Calculated properties

a parallel bilayer of GaSe-type AlSe midway between AbbA BccB and AbbA CaaC stacking (sites lettered from the bottom, anions in capitals) was studied in HSE06-D3(BJ) on r2SCAN+rVV10 geometries (remark: not checked against measurements; sensitive to the layer spacing, which this method didn't relax), where its energy relative to AbbA BccB stacking equals 19.08 meV per unit cell.
Within r2SCAN+rVV10, a bilayer of GaSe-type GaInS2 (S-Ga-In-S from the bottom) on GaSe-type GaInS2 (S-In-Ga-S from the bottom) with its upper layer shifted 1/6 of the cell's long diagonal from AbbA AbbA stacking (sites lettered from the bottom, anions in capitals, AbbA BccB is at 1/3) (remark: not checked against measurements) is found to have an energy relative to AbbA BccB stacking of 48.98 meV per unit cell, an interlayer spacing between the facing atomic planes of 3.533 Å and an electrostatic potential step (vacuum above minus below) of 0.5 mV.
Within r2SCAN+rVV10, a parallel bilayer of GaS with its upper layer shifted 1/6 of the cell's long diagonal from AbbA AbbA stacking (at -2% biaxial strain, sites lettered from the bottom, anions in capitals, AbbA BccB is at 1/3) (remark: not checked against measurements) is found to have an energy relative to AbbA BccB stacking of 35.63 meV per unit cell, an interlayer spacing between the facing atomic planes of 3.544 Å and an electrostatic potential step (vacuum above minus below) of -1.9 mV.
a bilayer of GaSe-type GaInTe2 (Te-Ga-In-Te from the bottom) with its upper layer shifted 5/6 of the cell's long diagonal from AbbA AbbA stacking (sites lettered from the bottom, anions in capitals, AbbA BccB is at 1/3) was studied in r2SCAN+rVV10 (remark: not checked against measurements), where its energy relative to AbbA BccB stacking equals 59.10 meV per unit cell, its interlayer spacing between the facing atomic planes equals 3.935 Å and its electrostatic potential step (vacuum above minus below) equals -212.0 mV.
a bilayer of GaSe-type In2SSe (Se-In-In-S from the bottom) on GaSe-type In2SSe (S-In-In-Se from the bottom) with its upper layer shifted 5/12 of the cell's long diagonal from AbbA AbbA stacking (sites lettered from the bottom, anions in capitals, AbbA BccB is at 1/3) was studied in r2SCAN+rVV10 (remark: not checked against measurements), where its energy relative to AbbA BccB stacking equals 9.48 meV per unit cell, its interlayer spacing between the facing atomic planes equals 3.223 Å and its electrostatic potential step (vacuum above minus below) equals -3.6 mV.